Calculations on Sb at a substitutional site next to Zn at a substitutional site in Si (charge -1, atom: Sb with 3 Si at 2.54 to 2.55 Å and 1 Zn at 2.57 Å, part of the defect) with r2SCAN ΔSCF (remark: such values missed their lab check, which had only other elements; one k-point can split like atoms by about 0.3 eV) yield a Sb 3d binding energy minus that of antimony substituting for silicon in charge state +1 of -1.16 eV, an initial-state term of ΔE_B(Sb 3d) (reference: Sb on the Si site, defect charge +1) of -1.19 eV and a final-state relaxation contribution to the Sb 3d BE shift (reference: Sb on the Si sublattice at charge +1) of 0.03 eV.